## amorphous HfO<sub>2</sub> surface with OH at an areal density of 6.7 nm⁻², surface Hf atom (bonded to 6 O, and to F of the adsorbate; 3.1 Å below the adsorbate-free surface's top heavy atom) beside intact adsorbed CF2, adsorption density 0.84 nm⁻²
PBEsol ΔSCF on r2SCAN+rVV10 geometries results
remark: its lab check passed, but had no case like this; one small patch, and a learned potential made the glass; partly dissociated, with a bond stretched by over 18%; its calibration, in a metal, may not carry over; at best metastable, as a reacted form is lower; a bond of the surface opens; less sure for a transition metal in a compound
core-level Hf 4f7/2 binding energy (from the vacuum level of the adsorbate-free surface, calibrated to one measured line): 20.60 eV